First-principles data

r²SCAN+rVV10 gives Bi₂AgRb₅ (P6₃/mmc, no. 194) a first-neighbor distance r(Ag–Bi) of 2.74 Å, a first-neighbor distance r(Rb–Ag) of 3.63 Å and a first-neighbor distance r(Rb–Bi) of 3.68 Å.
r2SCAN meta-GGA gives ZrSiSe (P4/nmm) a closest Si–Si contact distance of 2.55 Å and a first-neighbor distance r(Zr–Se) of 2.76 Å.
r2SCAN meta-GGA gives Sr₃SiO₅ (I4/mcm, no. 140) a first-neighbor distance r(Si–O) of 1.63 Å and a first-neighbor distance r(Sr–O) of 2.48 Å.
r2SCAN meta-GGA gives RbMgPO4 (Pnma) a first-neighbor distance r(P–O) of 1.52 Å, a first-neighbor distance r(Mg–O) of 1.90 Å and a first-neighbor distance r(Rb–O) of 2.95 Å.
r²SCAN+rVV10 predicts that GeB₂O₃F₂ (P31m, no. 157) has a first-neighbor distance r(B–F) of 1.39 Å, a first-neighbor distance r(B–O) of 1.48 Å and a first-neighbor distance r(Ge–O) of 2.05 Å.
r²SCAN+U predicts that FeCuAg₂O₄ (P2/m, no. 10) has a first-neighbor distance r(Cu–O) of 2.00 Å, a first-neighbor distance r(Fe–O) of 2.02 Å and a first-neighbor distance r(Ag–O) of 2.07 Å.
r²SCAN+rVV10 gives VS₃ (P2₁/m, no. 11) a closest S–S contact distance of 1.99 Å and a first-neighbor distance r(V–S) of 2.40 Å.
r²SCAN+rVV10 predicts that NbAgRb₂S₄ (Fddd, no. 70) has a first-neighbor distance r(Nb–S) of 2.29 Å, a first-neighbor distance r(Ag–S) of 2.54 Å and a first-neighbor distance r(Rb–S) of 3.42 Å.
r2SCAN meta-GGA gives VZn₂IO₇ (Pc, no. 7) a first-neighbor distance r(V–O) of 1.67 Å, a first-neighbor distance r(I–O) of 1.82 Å and a first-neighbor distance r(Zn–O) of 1.98 Å.
r²SCAN+U predicts that GeVF5 (C2/c) has a first-neighbor distance r(V–F) of 1.89 Å and a first-neighbor distance r(Ge–F) of 1.90 Å.
r²SCAN+U+rVV10 predicts that FeHfCl6 (C2/c) has a first-neighbor distance r(Hf–Cl) of 2.44 Å and a first-neighbor distance r(Fe–Cl) of 2.47 Å.
r2SCAN meta-GGA gives Mg2OS (Pmmn) a first-neighbor distance r(Mg–O) of 2.01 Å and a first-neighbor distance r(Mg–S) of 2.55 Å.